Compound  System  Method  Remark  Net Mo growth per cycle (200 °C) [atoms/nm²]  Net Si growth per cycle (200 °C) [atoms/nm²]
thermal ALD of MoSi2 on Si-terminated hexagonal MoSi2(10-11) from MoI4, then SiH3N(CH3)2  doses: 10 Pa for 2 s then 100 Pa for 10 s, with 5 s purges  a mean-field microkinetic model on r2SCAN+rVV10//rev-vdW-DF2 (worse than guessing on published processes)  this model missed its lab check; growth from the precursor alone may be false; saturation is unsure, as dense layers rebuild the surface; self-limited growth, off the film's composition, with solid MoC favoured  1.4  0.79